At the DFT-r2SCAN level, an In atom (bonded to 5 O at 2.05 to 2.32 Å) in amorphous InGaZnO_x (In/Ga/Zn molar ratio 5/1/3) (defect-free, quenched sample 1) (remark: such values missed their lab check, which had only other elements; a learned potential made the glass) shows a C_Q (e²qQ/h) of ¹¹⁵In of 310 MHz and a quadrupolar asymmetry parameter ηQ of 0.30.